ordered MoGe0.75Si1.25 (P4mm), neutral missing Si atom (site 2 of 5), 48-atom simulation cell; DFT-r2SCAN; mean outward NN displacement Δr around the defect: -0.019 Å; maximum host-atom displacement: 0.164 Å
MgPtIn (I4mm), (100) surface, 15.6 Å film; DFT-HSE06 (remark: doubtful: it includes the strain energy of another functional's geometry); surface formation energy: 1.20 J m-2
FeZn(110) slab (P4/mmm), d_slab = 7.1 Å; PBEsol+DMFT; theoretical energy gap: 0.00 eV
RaTe(110) slab (Fm-3m), d_slab = 12.6 Å; DFT-HSE06; average nearest-neighbor distance: 3.525 Å; film thickness (nucleus to nucleus): 10.15 Å; min. internuclear distance: 3.474 Å
TiMnO4 (P2/c), neutral missing Mn atom, 24-atom simulation cell; DFT-HSE06 (remark: not the ground state; doubtful); theoretical largest Eg near the Fermi energy: 0.705 eV; theoretical ε(lowest unoccupied) − ε(highest occupied): 0.646 eV; total spin magnetic moment of the cell: 5 μB; maximum atom-resolved spin moment: 2.692 μB
La2Pt3AuAl4 (P-4m2); MVS; DOS near EF (about ±0.4 eV): 0.646 states/eV per atom
Ca3Pd9B2Ge (P-3m1), B-site S, 1 out of 4; r²SCAN+SOC; DOS near EF (about ±0.4 eV): 0.312 states/eV per atom
Bi3Sb3Se2Te7 (P1), neutral Se interstitial, 30-atom host supercell, chemical potentials taken from the elemental phases; DFT (LDA) (remark: doubtful: it includes the strain energy of another functional's geometry); formation energy E_f: 0.61 eV